At the DFT-r2SCAN level, the recoil ejection of InF from the surface of fluorinated bixbyite In2O3(111), with 10.1 F per nm² (kick along the outward normal to the group InF as a whole with ligands that it shared with its neighbours, which has 2 In-O, 3 In-F and 1 F-In bonds to the surface and whose In lies 1.32 Å below the highest atom, 1.78 nm² cell at 0 K) shows a pre-kick mean In-O bond length to the surface of 2.13 Å, a pre-kick mean In-F bond length to the surface of 2.23 Å, a F–In distance (bond to the surface, before recoil) of 2.28 Å, a pre-kick In-F bond length in the group of 2.08 Å, a sum of Bader charges over the group's atoms prior to recoil of 1.33 e and a pre-kick Bader charge of the kicked In of 2.08 e.